Calculated properties

Formula, Case, Functional, Remark, Result
near-interfacial oxygen vacancy in the HfSiO4/Si(001) system, "interface 1: HfSiO4/top Si(001) face, depth into amorphous HfSiO4: 4.0 Å, site coordination: 2 Hf + 1 Si", DFT (r2SCAN), one site in one model; includes a wider rearrangement of the stack; a nearby site is lower; a lower state of another sort isn't counted; the defect moves or rebonds away from this site; not converged with the cell's size; a lower structure may be missing; the same calculation in HSE06 missed its lab check, "ε(+2/+1) − E_VBM, Si 0.28 eV"
Si monovacancy near the SiO2/Si(001) interface (model 3), "2.1 Å from interface 1 into the Si, bonded to 4 Si atoms", TASK, one site in one model; the defect moves or rebonds away from this site; includes a wider rearrangement of the stack; its rebonding leaves an atom further out short of a bond; the same calculation in HSE06 missed its lab check, "ε(+1/0) − E_VBM, Si 0.28 eV; ε(0/-1) − E_VBM, Si 0.42 eV"
N DB with two Si back bonds near the Si3N4/(001) Si interface, 0.6 angstroms inside the silicon from interface 1, TASK, one site in one model; the same calculation in HSE06 failed its lab check, "ε(0/-1) − E_VBM, Si 0.11 eV"
Pt replacing one Si atom near the interface of the Si4O5N2/Si(001) stack after H addition, 3.4 angstroms inside the silicon from interface 1, HISS, one site in one model; one charge is only metastable; not checked against measurements, "ε(-1/-2) − E_VBM, Si 1.59 eV"
"N dangling bond backed by two Si in which O replaces the N, near the interface of Si2N2O on Si(001)", 0.4 Å from interface 1 on the amorphous Si2N2O side, TASK, one site in one model; one charge is only metastable; the same calculation in HSE06 missed its lab check, "ε(+2/0) − E_VBM, Si -0.75 eV; ε(+1/0) − E_VBM, Si -1.82 eV"